r2SCAN run on Hf3Fe4Al (space group P4/mmm, No. 123) finished: logarithmic derivative of the magnetic moment with respect to volume = 1.80, bulk modulus = 151 GPa
r2SCAN+rVV10 run on Pt2CrSe6 (space group C2/m, No. 12) finished: logarithmic derivative of the magnetic moment with respect to volume = 0.45, bulk modulus = 44.3 GPa